First-principles data

LDA predicts that TeS [P63/mmc] (remark: doubtful: it includes the strain energy of another functional's geometry) has an energy difference ΔE with respect to the P1 phase of 203.6 meV/atom.